Simulation summary

a-Al2O3 functionalized with OH at 7.2 groups/nm², surface O atom (bonded to 3 Al; 3.0 Å below the adsorbate-free surface's top heavy atom) beside intact adsorbed AlMe2Cl, coverage 0.90 per nm² by HSE06 ΔSCF on r2SCAN+rVV10 geometries (remark: its lab check passed, but had no case like this; one small patch, and a learned potential made the glass; the surface is metastable, as it has a lower form; a bond of the surface opens) -> O 1s core-electron binding energy (CEBE) from the adsorbate-free substrate's vacuum level on a scale anchored to one measured line 535.55 eV, O 1s BE shift from the substrate signal -0.44 eV
hydroxylated α-cristobalite SiO2(101) (single silanols, 4.9 OH/nm²), O atom (in C5MoO5; bonded to C) of the adsorbed product of the step Mo(CO)6 → Mo(CO)5* + CO, coverage 0.61 per nm² by PBEsol ΔSCF on r2SCAN+rVV10 geometries (remark: its lab check passed, but had no case like this; the product may have lower forms) -> O 1s core-electron binding energy (CEBE) from the adsorbate-free substrate's vacuum level on a scale anchored to one measured line 538.04 eV, O 1s BE shift from the substrate signal 0.10 eV